| crystal | case | theory | remark | W–P interatomic distance [Å] |
|---|---|---|---|---|
| gaseous W(PH3) | name: (phosphine)tungsten | ωB97X-D3(BJ) | a ground state's spin is unsure; the neutral has a lower form | 2.405 |